DFT results

formula  symmetry  theory  result
GaHf5Sb3  P6_3/mcm, hexagonal  DFT (r2SCAN)  Hf root mean square displacement (1D RMSD) at 298 K 0.070 Å; Ga root mean square displacement (1D RMSD) at 298 K 0.071 Å; Sb root mean square displacement (1D RMSD) at 298 K 0.069 Å
orthorhombic CaVO3  Pnma  r2SCAN+U  Ca root mean square displacement (1D RMSD) at 298 K 0.085 Å; V root mean square displacement (1D RMSD) at 298 K 0.060 Å; O root mean square displacement (1D RMSD) at 298 K 0.079 Å
GaZrHf  Fmmm, orthorhombic  DFT (r2SCAN)  Hf root mean square displacement (1D RMSD) at 298 K 0.072 Å; Zr root mean square displacement (1D RMSD) at 298 K 0.074 Å; Ga root mean square displacement (1D RMSD) at 298 K 0.074 Å
GaMnBaF7  C2/c, monoclinic  r2SCAN+U  Ba root mean square displacement (1D RMSD) at 298 K 0.101 Å; Mn root mean square displacement (1D RMSD) at 298 K 0.104 Å; Ga root mean square displacement (1D RMSD) at 298 K 0.086 Å; F root mean square displacement (1D RMSD) at 298 K 0.123 Å
CaH4C4O6  C2221  DFT (r2SCAN)  Ca root mean square displacement (1D RMSD) at 298 K 0.097 Å; H root mean square displacement (1D RMSD) at 298 K 0.159 Å; C root mean square displacement (1D RMSD) at 298 K 0.099 Å; O root mean square displacement (1D RMSD) at 298 K 0.122 Å
LiSr4Si4N8F  P4nc  DFT (r2SCAN)  Li root mean square displacement (1D RMSD) at 298 K 0.105 Å; Sr root mean square displacement (1D RMSD) at 298 K 0.077 Å; Si root mean square displacement (1D RMSD) at 298 K 0.054 Å; N root mean square displacement (1D RMSD) at 298 K 0.076 Å; F root mean square displacement (1D RMSD) at 298 K 0.096 Å
spinel Ga2MnO4  -  r2SCAN+U  Mn root mean square displacement (1D RMSD) at 298 K 0.072 Å; Ga root mean square displacement (1D RMSD) at 298 K 0.065 Å; O root mean square displacement (1D RMSD) at 298 K 0.071 Å
SnFe3Ge  R-3m, rhombohedral  DFT (r2SCAN)  Fe root mean square displacement (1D RMSD) at 298 K 0.078 Å; Sn root mean square displacement (1D RMSD) at 298 K 0.081 Å; Ge root mean square displacement (1D RMSD) at 298 K 0.080 Å
Ag6CrF12  R-3  DFT (r2SCAN)  Ag root mean square displacement (1D RMSD) at 298 K 0.136 Å; Cr root mean square displacement (1D RMSD) at 298 K 0.111 Å; F root mean square displacement (1D RMSD) at 298 K 0.172 Å
ZrGeSb  P4/nmm, tetragonal  DFT (r2SCAN)  Zr root mean square displacement (1D RMSD) at 298 K 0.062 Å; Ge root mean square displacement (1D RMSD) at 298 K 0.074 Å; Sb root mean square displacement (1D RMSD) at 298 K 0.073 Å
ZnCoTiP3O12  R3c, rhombohedral  r2SCAN+U  Zn root mean square displacement (1D RMSD) at 298 K 0.114 Å; Co root mean square displacement (1D RMSD) at 298 K 0.078 Å; Ti root mean square displacement (1D RMSD) at 298 K 0.070 Å; P root mean square displacement (1D RMSD) at 298 K 0.071 Å; O root mean square displacement (1D RMSD) at 298 K 0.102 Å
In5CoDy  P4/mmm, tetragonal  DFT (r2SCAN)  Dy root mean square displacement (1D RMSD) at 298 K 0.079 Å; Co root mean square displacement (1D RMSD) at 298 K 0.085 Å; In root mean square displacement (1D RMSD) at 298 K 0.093 Å
MgSrBaAsP  Cmc2_1, orthorhombic  r2SCAN+rVV10  Ba root mean square displacement (1D RMSD) at 298 K 0.110 Å; Sr root mean square displacement (1D RMSD) at 298 K 0.100 Å; Mg root mean square displacement (1D RMSD) at 298 K 0.103 Å; As root mean square displacement (1D RMSD) at 298 K 0.092 Å; P root mean square displacement (1D RMSD) at 298 K 0.101 Å
TiNiF6  R-3, rhombohedral  r2SCAN+U  Ni root mean square displacement (1D RMSD) at 298 K 0.081 Å; Ti root mean square displacement (1D RMSD) at 298 K 0.076 Å; F root mean square displacement (1D RMSD) at 298 K 0.112 Å
AlInO2  R-3m, rhombohedral  DFT (r2SCAN)  In root mean square displacement (1D RMSD) at 298 K 0.073 Å; Al root mean square displacement (1D RMSD) at 298 K 0.059 Å; O root mean square displacement (1D RMSD) at 298 K 0.063 Å
ThPbRb2Se4  P2/m, monoclinic  r2SCAN+rVV10  Rb root mean square displacement (1D RMSD) at 298 K 0.138 Å; Pb root mean square displacement (1D RMSD) at 298 K 0.122 Å; Th root mean square displacement (1D RMSD) at 298 K 0.091 Å; Se root mean square displacement (1D RMSD) at 298 K 0.106 Å